Computed values

| crystal | space group | system | functional | remark | defect formation energy [eV] |
|---|---|---|---|---|---|
| willemite-II silicon nitride | - | neutral vacancy on the Si sublattice, 28-atom cell, Si-rich growth conditions | PBE+D2 | - | 10.55 |
| Zr2W2C3 | R3m | neutral C interstitial, 28-atom cell, from the pure elements | DFT (r2SCAN) | - | 0.25 |
| tetragonal potassium tantalate (KTaO3) | P4/mmm | neutral vacancy on the K sublattice, in-plane strain: -1% biaxial, plane: (001), cell size: 30 atoms, μi = μi(pure element) | MACE-MPA-0 (machine-learned potential) | - | 3.40 |
| tetragonal Cu2InGaS4 | I-4 | neutral In on the Cu site (site 1 of 2), 32-site supercell, all Δμ = 0 relative to the elemental phases | DFT (PBEsol) | doubtful: it includes the strain energy of another functional's geometry | 1.81 |
| Pa3Sb4 | I-43d | neutral Pa interstitial, 28-atom cell, Sb-rich | DFT (PBEsol) | - | 4.85 |
| rhombohedral InGaO3 | R-3 | neutral In self-interstitial, 40-site supercell, all Δμ = 0 relative to the elemental phases | MACE-MPA-0+D3(BJ) (machine-learned potential) | - | 4.38 |
| Sr11In3Al4 | Fm-3m | neutral Sr vacancy (14-fold site), 36-atom cell, from the pure elements | SevenNet-l3i5 (machine-learned potential) | - | 0.87 |
| ZnMgSeTe | P3m1 | neutral Mg-on-Zn antisite, 36-atom cell, from the pure elements | DFT (PBE) | - | -1.22 |